First-principles data

Crystal & Symmetry & System & Functional & Remark & CBM effective mass [m_0] \\
\hline
ScGe2SbSe5 & P3m1, No. 156 & - & GLLB-SC & doubtful & 0.59 \\
lead metaniobate & R3, No. 146 & - & RPBE & - & 4.20 \\
YSc3In2N6 & Cm, No. 8 & -1.5% uniaxial strain along [100] & WC & doubtful & 0.35 \\
rocksalt magnesium sulfide & - & - & DFT (LDA) & - & 0.32 \\
Zr3Si3N8 & R3 & - & DFT-PBE & - & 0.96 \\
Na2H2SbCl & Pm & - & DFT-PBE & - & 0.19 \\
half-Heusler hafnium nickel tin & - & -1.5% uniaxial strain along [111] & DFT-PBE & doubtful: the gap is so narrow that the bands may be inverted & 0.52 \\
yttrium(III) selenide & Pnma, No. 62 & +2% biaxial strain in the (001) plane & rev-vdW-DF2 & - & 0.44 \\